First-principles data

When the (110) C1 Hf4 N3 surface [P4/mmm, No. 123] (thickness t = 6.8 Å) is calculated with HSE12s (remark: doubtful), the E_vac − EF is 2.25 eV.